First-principles data

monoclinic Pt3La6Te (P21/m) / r2SCAN meta-GGA / mean Bader basin volume (La) 27.2 Å³ / mean Bader basin volume (Pt) 37.3 Å³ / mean Bader basin volume (Te) 45.0 Å³